Compound & Space group & lab value & Functional & Result \\
\hline
rhombohedral YIr$_{2}$Al & R$\bar{3}$m & - & DFT-PBEsol & mass per unit volume 12.20 g/cm3; density of states at the Fermi level 0.48 per eV per atom \\
hexagonal PtPo & P6$_{3}$/mmc & - & r2SCAN+rVV10 & mass per unit volume 14.37 g/cm3; ΔE vs. competing phases 97 meV/atom; atomisation energy per atom 4.42 eV/atom; density of states at the Fermi level 0.53 per eV per atom \\
trigonal HfSeS & P3m1 & - & r2SCAN+rVV10 & mass per unit volume 6.74 g/cm3; ΔE vs. competing phases 2 meV/atom; atomisation energy per atom 5.83 eV/atom \\
rhombohedral Sr$_{2}$NbSbO$_{6}$ & R3 & - & DFT-r2SCAN & mass per unit volume 5.05 g/cm3; atomisation energy per atom 5.65 eV/atom \\
PdSiSe & P213 & - & r2SCAN+rVV10 & mass per unit volume 6.70 g/cm3; ΔE vs. competing phases 165 meV/atom; atomisation energy per atom 4.42 eV/atom \\
monoclinic sodium carbonate & C2/c & Na2CO3 (C2/m): density 2.539 g/cm³, cohesive energy 2809.5 kJ/mol, or 4.8531 eV per atom (298 K) & DFT-r2SCAN & mass per unit volume 2.08 g/cm3; ΔE vs. competing phases 45 meV/atom; atomisation energy per atom 4.88 eV/atom \\
tetragonal Rb$_{4}$PdBr$_{2}$ & I$\bar{4}$2d & - & r2SCAN+rVV10 & mass per unit volume 3.89 g/cm3; ΔE vs. competing phases 65 meV/atom; atomisation energy per atom 2.60 eV/atom \\
RaBaPt2 & P-6m2 & - & DFT-r2SCAN & mass per unit volume 9.94 g/cm3; ΔE vs. competing phases 0 meV/atom; atomisation energy per atom 4.54 eV/atom; density of states at the Fermi level 0.22 per eV per atom \\
monoclinic Cd$_{3}$Ti$_{4}$S$_{8}$Cl$_{6}$ & C2/m & - & r2SCAN+D4 & mass per unit volume 3.60 g/cm3; ΔE vs. competing phases 42 meV/atom \\
rhombohedral RbLa$_{3}$Te$_{4}$ & R$\bar{3}$m & - & DFT-r2SCAN & mass per unit volume 5.59 g/cm3; ΔE vs. competing phases 7 meV/atom; atomisation energy per atom 4.50 eV/atom; density of states at the Fermi level 0.46 per eV per atom \\
trigonal Zr$_{2}$TiN$_{3}$ & P$\bar{3}$m1 & - & DFT-r2SCAN & mass per unit volume 6.72 g/cm3; ΔE vs. competing phases 44 meV/atom; atomisation energy per atom 6.97 eV/atom; density of states at the Fermi level 0.35 per eV per atom \\
AgPb2Br5 & C2/c & - & r2SCAN+rVV10 & mass per unit volume 6.62 g/cm3; ΔE vs. competing phases 0 meV/atom; atomisation energy per atom 3.00 eV/atom \\
orthorhombic TaNiTe$_{5}$ & Cmcm & - & r2SCAN+rVV10 & mass per unit volume 7.80 g/cm3; ΔE vs. competing phases -21 meV/atom; atomisation energy per atom 4.01 eV/atom; density of states at the Fermi level 0.27 per eV per atom \\
hexagonal Ta$_{2}$Co$_{3}$Si & P6$_{3}$/mmc & - & r2SCAN+rVV10 & mass per unit volume 12.65 g/cm3; ΔE vs. competing phases 7 meV/atom; atomisation energy per atom 6.49 eV/atom; density of states at the Fermi level 0.92 per eV per atom \\
filled skutterudite YOs$_{4}$P$_{12}$ & - & - & DFT-r2SCAN & mass per unit volume 7.69 g/cm3; ΔE vs. competing phases 48 meV/atom; atomisation energy per atom 5.20 eV/atom; density of states at the Fermi level 0.26 per eV per atom \\
hexagonal PaSe & P$\bar{6}$m2 & - & DFT-r2SCAN & mass per unit volume 10.28 g/cm3; atomisation energy per atom 5.65 eV/atom; density of states at the Fermi level 0.409 per eV per atom \\